With MACE-MPA-0 (machine-learned potential), we obtain for GaSiGe2 (No. 1) (P1 order with 50% unlike pairs) an energy relative to the ordered P2 structure of -14.45 meV per atom.